At the DFT (PBEsol) level, the (11-20) surface of Ba2OS (space group R-3m) (8.3 Å film) shows an electron affinity of 1.6 eV.